DFT results

According to r2SCAN+rVV10, Mg-W co-doped Pbcn HfO$_2$ (3.12 cat.% Mg, 3.12 cat.% W) (σ = 0, single SQS configuration, Hf$_{30}$MgWO$_{64}$) has an effective coordination number of Mg of 5.9, a mean bond length of Mg of 2.105 Å, an effective coordination number of Hf of 5.8, a mean bond length of Hf of 2.077 Å, an effective coordination number of W of 5.7 and a mean bond length of W of 1.914 Å.
At the r2SCAN+rVV10 level, polar Pca2₁ HfO$_2$ containing Mg on 6.25% of cation sites together with compensating O-site vacancies on 3.12% of O sites (in-plane cell vectors of the polar phase's (001) plane scaled by -2% biaxial strain, own orientation of lowest energy, one special quasi-random Hf$_{30}$Mg$_2$O$_{62}$ cell) shows an effective coordination number of Mg of 5.2, a mean bond length of Mg of 2.068 Å, an effective coordination number of Hf of 6.6, a mean bond length of Hf of 2.120 Å, an effective coordination number of O of 3.4 and a mean bond length of O of 2.117 Å.
According to r2SCAN+rVV10, antipolar o-HfO$_2$ (Pbca) with 6.25% of cation sites occupied by Mg and 6.25% by W (σ = 0, single SQS configuration, Hf$_{28}$Mg$_2$W$_2$O$_{64}$) has an effective coordination number of Mg of 6.4, a mean bond length of Mg of 2.163 Å, an effective coordination number of Hf of 6.7, a mean bond length of Hf of 2.128 Å, an effective coordination number of W of 6.6 and a mean bond length of W of 1.981 Å.